Zr diffusion along the Σ3 (111)[1-10] symmetric tilt grain boundary in fcc Al by DFT (PBEsol) (remark: the same calculation in r2SCAN missed its lab check) → segregation energy from its most stable site in bulk Al (negative if bound) -0.24 eV